Simulation summary

With PBEsol on HSE06 geometries, we obtain for In$_\text{Sn}$ in rutile stannic oxide in P4$_2$/mnm, tetragonal (charge 0, spin 1/2, about Cs symmetry, nucleus: Sn with 6 O at 1.99 to 2.15 Å, 2.15 Å from the atom with the most spin) (remark: the isotropic part lacks core polarization) an isotropic component of the tin-119 hyperfine tensor of 123 MHz and an anisotropic ¹¹⁹Sn hyperfine coupling constant b (A∥ = a + 2b) of 2.54 MHz.